| Crystal | System | Functional | Remark | Quadrupole coupling C_Q of ⁶⁷Zn [MHz] | Field-gradient asymmetry η |
|---|---|---|---|---|---|
| amorphous InGaZnO4 | Zn atom (bonded to 4 O; 3.24 Å from the defect) at an O vacancy (charge 0; the missing O was bonded to 2 In, 1 Ga and 1 Zn; nearest metals In at 2.0 Å, In at 2.1 Å, Ga at 2.4 Å, Zn at 2.4 Å and In at 3.2 Å) | DFT-r2SCAN | such values missed their lab check; a learned potential made the glass | 19.0 | 0.39 |